First-principles data

* Th2SbON in I-4m2: r2SCAN + SOC hole-band spin splitting 0.00 meV, spin-splitting energy ΔE (CB) 0.00 meV
* AuAsF6 in C2/c: r2SCAN + SOC hole-band spin splitting 0.00 meV, spin-splitting parameter α of the valence band 0.00 eV Å, spin-splitting energy ΔE (CB) 0.00 meV, CB spin-splitting coefficient α 0.00 eV Å
* Cs2RbHgH5 (cesium rubidium mercury hydride) in I4/mcm: r2SCAN + SOC hole-band spin splitting 0.00 meV, spin-splitting parameter α of the valence band 0.00 eV Å, spin-splitting energy ΔE (CB) 0.00 meV, CB spin-splitting coefficient α 0.00 eV Å
* BaCuSF (barium copper sulfur fluoride) in P4/nmm: r2SCAN + SOC hole-band spin splitting 0.00 meV, spin-splitting parameter α of the valence band 0.00 eV Å, spin-splitting energy ΔE (CB) 0.00 meV, CB spin-splitting coefficient α 0.00 eV Å
* C30H32Cl2Cu2N6O2S2 in C2/m: r2SCAN + SOC hole-band spin splitting 0.00 meV, spin-splitting parameter α of the valence band 0.00 eV Å, spin-splitting energy ΔE (CB) 0.00 meV, CB spin-splitting coefficient α 0.00 eV Å
* In2GaAlTe4 in C2: r2SCAN + SOC hole-band spin splitting 94 meV, spin-splitting energy ΔE (CB) 72 meV
* Ce2CdN2Te2 in P42/nmc: r2SCAN + SOC hole-band spin splitting 0.00 meV, spin-splitting parameter α of the valence band 0.00 eV Å, spin-splitting energy ΔE (CB) 0.00 meV, CB spin-splitting coefficient α 0.00 eV Å
* Li2AlBS4 in I-4: r2SCAN + SOC hole-band spin splitting 0.00 meV, spin-splitting parameter α of the valence band 0.06 eV Å, spin-splitting energy ΔE (CB) 0.00 meV
* K2SeBr6 (potassium hexabromoselenate) in P4/mnc: r2SCAN + SOC hole-band spin splitting 0.00 meV, spin-splitting parameter α of the valence band 0.00 eV Å, spin-splitting energy ΔE (CB) 0.00 meV, CB spin-splitting coefficient α 0.00 eV Å
* C10H8N2O2S in P-1: r2SCAN + SOC hole-band spin splitting 0.00 meV, spin-splitting parameter α of the valence band 0.00 eV Å, spin-splitting energy ΔE (CB) 0.00 meV, CB spin-splitting coefficient α 0.00 eV Å
* In3AlF6 (indium aluminum fluoride) in Fmmm: r2SCAN + SOC hole-band spin splitting 0.00 meV, spin-splitting parameter α of the valence band 0.00 eV Å, spin-splitting energy ΔE (CB) 0.00 meV, CB spin-splitting coefficient α 0.00 eV Å
* nabimusaite (KCa12Si4O18(SO4)2F): r2SCAN + SOC hole-band spin splitting 0.00 meV, spin-splitting parameter α of the valence band 0.00 eV Å, spin-splitting energy ΔE (CB) 0.00 meV, CB spin-splitting coefficient α 0.00 eV Å
* Rb6Au2H3Br in C2/m: r2SCAN + SOC hole-band spin splitting 0.00 meV, spin-splitting parameter α of the valence band 0.00 eV Å, spin-splitting energy ΔE (CB) 0.00 meV, CB spin-splitting coefficient α 0.00 eV Å
* Ac4TiO4Se4 in C2/m: r2SCAN + SOC hole-band spin splitting 0.00 meV, spin-splitting parameter α of the valence band 0.00 eV Å, spin-splitting energy ΔE (CB) 0.00 meV, CB spin-splitting coefficient α 0.00 eV Å
* B18H16S2 in P21/c: r2SCAN + SOC hole-band spin splitting 0.00 meV, spin-splitting parameter α of the valence band 0.00 eV Å, spin-splitting energy ΔE (CB) 0.00 meV, CB spin-splitting coefficient α 0.00 eV Å
* (I2)(AsF6) in C2/m: r2SCAN + SOC hole-band spin splitting 0.00 meV, spin-splitting parameter α of the valence band 0.00 eV Å, spin-splitting energy ΔE (CB) 0.00 meV, CB spin-splitting coefficient α 0.00 eV Å